First-principles data

Compound, Space group, System, Theory, Remark, Isotropic ¹⁷O hyperfine constant A_iso [MHz], Anisotropic ¹⁷O hyperfine coupling constant b (A∥ = a + 2b) [MHz], ¹⁷O quadrupole coupling constant [MHz], ∫(ρ↑ − ρ↓) dV over the atom's Voronoi cell [electrons]
orthorhombic HfO2, "Pca21, #29", "tantalum at the hafnium position adjacent to nitrogen at the oxygen position, charge +1, spin 1/2, on the O site with 3 Hf at a mean 2.10 Å, about C1 symmetry, nucleus: O with 1 Ta at 2.07 Å and 2 Hf at 2.08 to 2.18 Å, 2.63 Å from the atom with the most spin", PBEsol on HSE06 geometries, the electron may be partly the host's own, -5.46, -8.46, 1.52, 0.051